First-principles data

[GGA-PBEsol] iron, (0001) thin film, about 8 Å thick, with Ni for the outermost Fe (remark: doubtful): largest on-site spin moment = 2.305 μ_B
[HSE06+D3(BJ)] Sn₂GeSSe₅ [Cm] (remark: doubtful: it includes the strain energy of another functional's geometry): enthalpy of mixing ΔH_mix from the P31m end members Sn₃SSe₅ and Ge₃SSe₅ = 14.59 meV/atom
[r2SCAN meta-GGA] intermetallic NbV₃Au₂ [Amm2]: bulk modulus B = 190 GPa
[r2SCAN+SOC] Ti₃Sb (titanium antimonide) [I4/mcm]: average DOS within approximately ±0.4 eV of the Fermi level = 0.979 states/eV per atom
[HSE06 hybrid DFT] Hg₃MgSe₂Te₂ [Pmm2], neutral copper in an interstitial position, 32-atom cell: calculated max. energy gap near EF = 0.297 eV, calculated ε(lowest unoccupied) − ε(highest occupied) = 0.000 eV
[GGA-PBEsol] intermetallic BaPd₂Al₅(100) [Immm], 10.4 Å film: work function Φ = 3.9 eV
[GGA-PBEsol] Be₃CdZn₃S₇ (beryllium cadmium zinc sulfide) [R3m], neutral beryllium-site vacancy (site 1 of 3), 42-atom cell (remark: doubtful: the moment doesn't fit the electron count, so bands are partly filled on this k-mesh): net μ_spin per cell = 1.661 μ_B, largest on-site spin moment = 0.212 μ_B
[GGA-PBEsol] intermetallic ZrPd₁₄Bi [P4/mmm], neutral palladium-site vacancy (site 2 of 5), 32-atom cell, from the pure elements: energy of formation = 1.3 eV
[rVV10] arsenic(III) telluride [P1̄]: unit-cell parameter a = 4.133 Å, lattice constant b = 7.564 Å, c lattice constant = 10.20 Å
[r2SCAN meta-GGA] intermetallic CaLaZnIn, (110) thin film, about 8 Å thick, with Eu for the outermost Ca: average DOS within approximately ±0.2 eV of the Fermi level = 0.681 states/eV per atom, DOS spin polarization near EF = 32.16 %, largest on-site spin moment = 7.010 μ_B
[SG4] intermetallic Cu₃Sn [P6₃/mmc], palladium at the copper position, 1 in 18: average DOS within approximately ±0.4 eV of the Fermi level = 0.287 states/eV per atom
[HISS+SOC] TaIrO₄ (tantalum iridium oxide) [C2/m], (001) facet, 12.7 Å film: calculated lowest direct band-gap energy E_dir = 2.916 eV
[HSE06 hybrid DFT] Nb₂V₂C₃ (niobium vanadium carbide) [C2/m], (001) facet, 10.0 Å film (remark: doubtful: it includes the strain energy of another functional's geometry): surface formation energy = 2.4 J/m^2
[r2SCAN meta-GGA] tetragonal lanthanum vanadate, zinc at the vanadium position, 1 in 6: net μ_spin per cell = 3 μ_B, largest on-site spin moment = 0.579 μ_B
[MEAM (force field)] intermetallic CoNi₄ [I4/m]: isotropic shear modulus μ (Hill approximation) = 92.54 GPa, Hill Young's modulus EH = 239.6 GPa, stiffness matrix element C11 = 296.9 GPa, stiffness matrix element C12 = 131.6 GPa, stiffness matrix element C13 = 155.0 GPa, stiffness matrix element C33 = 269.9 GPa
[HISS] Ti₄CoGe₃ (titanium cobalt germanide) [I4/mcm], (101) facet, 11.0 Å film: calculated energy band gap = 0.0 eV